Simulation summary

harmonic transition-state theory on r²SCAN+rVV10//rev-vdW-DF2 predicts that H2* → 2 H* on Mo(110) (remark: the same calculation in rev-vdW-DF2 missed its lab check on barriers; it probably has a faster way to split) has a log10 of the forward rate constant in s⁻¹ (200 °C) of 13.0, a log10 of the forward rate constant in s⁻¹ (300 °C) of 13.1, a log10 of the forward rate constant in s⁻¹ (400 °C) of 13.1, a log10 of the backward rate constant in s⁻¹ (300 °C, per site at unit coverages) of 3.8 and a log10 of the reaction probability per collision from the gas (300 °C) of 0.0.
harmonic transition-state theory on optB88-vdW//rev-vdW-DF2 predicts that the reaction SiH2N(C(CH3)(NCH3))(CH3)* → Me-amd* + SiH2* on Ru(0001) (Me-amd: N,N'-dimethylacetamidinate) (remark: the same calculation in rev-vdW-DF2 missed its lab check on barriers) has a log10 of the forward rate constant in s⁻¹ (200 °C) of 10.8, a log10 of the forward rate constant in s⁻¹ (300 °C) of 11.4, a log10 of the forward rate constant in s⁻¹ (400 °C) of 11.8 and a log10 of the backward rate constant in s⁻¹ (300 °C, per site at unit coverages) of 8.3.